Calculated properties

Compound; Symmetry; Functional; Remark; Result
C15 ScCo2; -; r2SCAN; -; "average Bader volume of Sc 10.7 Å^3; average Bader volume of Co 15.2 Å^3"
EuGe2-type CaSi2; P-3m1; r2SCAN; -; "PDOS(EF) of calcium 3d orbitals per eV per atom of Ca 0.16; PDOS(EF) of silicon 3p orbitals per eV per atom of Si 0.096"
Co3 O8 Te1; P6_3mc; r2SCAN+U; -; "distance between the nearest cobalt and oxygen atoms 1.84 Å; distance between the nearest tellurium and oxygen atoms 1.90 Å"
Mg-Ru-Al compound MgRu2Al3; P4/mmm; r2SCAN; -; "magnitude of the Ru quadrupole coupling constant 3.33 MHz; highest ν_NQR(Ru) 1.00 MHz"
potassium barium uranium sulfide (KBa3US6); R-3c; HSE06; -; computed bandgap energy 2.73 eV
C12H24B2F8GdNa5O21; R32; r2SCAN+rVV10; -; "Gd 5d electron count per atom (filled states) 1.2; centroid of the occupied Gd 5d PDOS (E_VBM = 0) -3.59 eV; Gd 4f electron count per atom (filled states) 7.1; centroid of the occupied Gd 4f PDOS (E_VBM = 0) -1.91 eV; H 1s electron count per atom (filled states) 0.5; centroid of the occupied H 1s PDOS (E_VBM = 0) -5.61 eV"
barium palladium gallium germanide (Ba2Pd3Ga4Ge); P-4m2; r2SCAN; -; "volume-normalized absorption cross section of a small nanosphere in water (400–700 nm) 25 μm²/μm³; volume-normalized absorption cross section of a small nanosphere in water (700–1350 nm) 4.4 μm²/μm³"
copper germanide (CuGe); P6_3/mmc; r2SCAN; -; "real part of the dielectric function at 633 nm -33; imaginary relative permittivity (2nk) at 633 nm 25"
Pt-Cu-Au compound Pt2CuAu; C2/m; r2SCAN; -; average interband ε₂ between 800 and 2500 nm 39
La-Zn-Tl compound LaZnTl; P6_3/mmc; r2SCAN; metallic, and in good metals electrons carry most of the heat; "bulk-to-shear modulus ratio 1.45; vl 3.64 km/s; sound velocity vT (shear mode) 2.18 km/s; average speed of sound 2.41 km/s; Debye temperature TD 242 K; κL,min 0.50 W m⁻¹ K⁻¹"
Fe1 Ge1 La1 N1; P4/nmm; r2SCAN; -; "electric field gradient (EFG) Vzz at lanthanum nuclei -3.41 ×10²¹ V/m²; La-site field-gradient asymmetry parameter 0.00; magnitude of the La quadrupole coupling constant 17.0 MHz; highest ν_NQR(La) 3.64 MHz; electric field gradient (EFG) Vzz at iron nuclei -1.86 ×10²¹ V/m²; Fe-site field-gradient asymmetry parameter 0.00"
Ga1 O4 P1; I-4; r2SCAN with spin–orbit coupling; -; "spin-splitting energy ΔE (VB) 0.00 meV; spin splitting of the conduction band 0.00 meV"
NaLiHgSe2; C2/m; r2SCAN+rVV10; -; "density of states effective mass for electrons 0.18 m_e; electron effective density of states (Nc) at 300 K 1.9e+18 cm⁻³; E_CB2 − E_CB1 1.65 eV; hole effective mass 0.56 m_e; hole density-of-states effective mass 1.6 m_e; effective DOS Nv (T = 300 K) 5.2e+19 cm⁻³"
La-Pd-Cu compound La2PdCu; P2_1/m; r2SCAN; -; "average La Bader charge 1.28 e; average Pd Bader charge -1.51 e; average Cu Bader charge -1.05 e"
C32H26CrN6S8; P-1; r2SCAN+rVV10; -; "N 2p electron count per atom (filled states) 3.6; centroid of the occupied N 2p PDOS (E_VBM = 0) -4.96 eV; H 1s electron count per atom (filled states) 0.6; centroid of the occupied H 1s PDOS (E_VBM = 0) -6.44 eV; Cr 3d electron count per atom (filled states) 4.3; centroid of the occupied Cr 3d PDOS (E_VBM = 0) -3.25 eV"
V-Fe-Pt compound V2FePt2; C2/m; r2SCAN; -; "real part of the dielectric function at 633 nm -0.10; imaginary relative permittivity (2nk) at 633 nm 28"
cesium potassium silver chloride (CsK2Ag2Cl7); I4/mmm; r2SCAN+rVV10; -; "reflectance trough wavelength 410 nm; reflectance at the dip 1 %"
CrPd6Pt2; P-1; r2SCAN; -; DOS(EF) (with SOC) 1.35 per eV per atom
cesium potassium manganese fluoride (Cs2KMnF6); I4/mmm; r2SCAN+U; -; "magnitude of the K quadrupole coupling constant 1.86 MHz; highest ν_NQR(K) 0.931 MHz; electric field gradient (EFG) Vzz at manganese nuclei -8.90 ×10²¹ V/m²; Mn-site field-gradient asymmetry parameter 0.00; magnitude of the Mn quadrupole coupling constant 71.0 MHz; highest ν_NQR(Mn) 21.3 MHz"
Sr-Pt-Zn-Al compound SrPt2ZnAl; I-4m2; r2SCAN; -; "elastic stiffness constant C11 131 GPa; elastic stiffness constant C12 66.9 GPa; elastic stiffness constant C13 93.0 GPa; elastic stiffness constant C33 147 GPa; elastic stiffness constant C44 35.6 GPa; elastic stiffness constant C66 22.3 GPa"
Be2 H2 K1 P1; Cmcm; r2SCAN; -; "magnitude of the H quadrupole coupling constant 0.047 MHz; highest ν_NQR(H) 0.040 MHz"
F13 In1 Sb4; I-4; r2SCAN shifted to the HSE06 gap; -; "n∞ 1.72; high-frequency dielectric constant ε∞ 2.97; n(589 nm) 1.76; long-wavelength birefringence 0.026; birefringence at 589 nm 0.028; Vd 29"
Sc-Ni-Ag compound Sc6Ni5Ag; Cmmm; r2SCAN; -; "R(450 nm) 38 %; R(550 nm) 34 %; R(633 nm) 38 %; R(650 nm) 40 %"
Ge2 Ni11 Te4; P4mm; r2SCAN+rVV10; -; "plasma energy ħω_p 3.24 eV; root-mean-square Fermi velocity 3.50 ×10⁵ m/s; ρλ 17.8 ×10⁻¹⁶ Ω m²; ħω_p,min 0.95 eV; highest plasma frequency ωp in any direction 3.91 eV; figure of merit ρλ along the optimal transport axis 12.4 ×10⁻¹⁶ Ω m²"
Eu-Y-Cu-Al compound EuY2Cu2Al7; R-3m; r2SCAN; -; "distance between the nearest copper and aluminum atoms 2.54 Å; shortest Al–Al bond length 2.71 Å; distance between the nearest europium and copper atoms 3.19 Å; distance between the nearest yttrium and aluminum atoms 3.20 Å"
Rh-Pt-In compound RhPtIn4; P4/mmm; r2SCAN; -; DOS(EF) 0.41 per eV per atom
CaPd4AuSn2; R-3m; r2SCAN; -; "Pd 4d electron count per atom (filled states) 9.5; centroid of the occupied Pd 4d PDOS (EF = 0) -3.06 eV; Au 5d electron count per atom (filled states) 9.7; centroid of the occupied Au 5d PDOS (EF = 0) -4.47 eV; Sn 5s electron count per atom (filled states) 1.5; centroid of the occupied Sn 5s PDOS (EF = 0) -7.91 eV"
Tm3Pt4; R-3; r2SCAN; -; "real part of the dielectric function at 633 nm -1.8; imaginary relative permittivity (2nk) at 633 nm 19"
C12H10CoN8; P-1; r2SCAN+rVV10 shifted to the HSE06 gap; -; "refractive index n for 589 nm light polarised at 45° to the c axis 1.62; refractive index for 589 nm light polarised at an angle of 40° to the a-axis 2.00; refractive index at 589 nm in another direction 45° from the c axis 2.36"
SrTiAsF; P4/nmm; r2SCAN; -; "interband ε2 at 0.5 eV 3.0; interband ε2 at 0.75 eV 4.0; interband ε2 at 1 eV 3.2; interband ε2 at 1.25 eV 2.8; interband ε2 at 1.5 eV 2.7; interband ε2 at 2 eV 6.4"
cesium potassium ruthenium oxide (Cs2K2RuO4); C2/m; r2SCAN; -; "distance between the nearest ruthenium and oxygen atoms 1.89 Å; distance between the nearest potassium and oxygen atoms 2.61 Å; distance between the nearest cesium and oxygen atoms 2.98 Å"
Ba2NiTeO6; Fm-3m; r2SCAN+U; -; "Te 5p electron count per atom (filled states) 1.2; centroid of the occupied Te 5p PDOS (E_VBM = 0) -5.21 eV; O 2p electron count per atom (filled states) 5.2; centroid of the occupied O 2p PDOS (E_VBM = 0) -1.92 eV"